First-principles data

According to PBEsol, In$_{2}$NSb (Pmc2$_{1}$, No. 26) has a bulk modulus of 70 GPa.
At the optB88-vdW level, the Mg$_{2}$PtPd$_{3}$(100) surface (Cmmm, No. 65) (6.0 Å thick film) (remark: doubtful: it includes the strain energy of another functional's geometry) shows a surface energy of 1.6 J/m².
At the PBEsol+D3(BJ) level, Ga substituting for Hg in Rb2HgO2 (I4/mmm) (1 in 9) shows a net spin moment of the cell of 1 μB and a largest spin moment on one atom of 0.272 μB.
At the PBEsol level, Fr$_{9}$Bi$_{2}$Sb (Immm, No. 71) shows a density of states within about 0.4 eV of the Fermi level of 0.582 states/eV per atom, a highest zone-centre vibration of the computed cell of 64.04 cm⁻¹ and an energy of mixing from Fr3Bi and Fr3Sb in the Fm-3m structure of 0.179 meV/atom.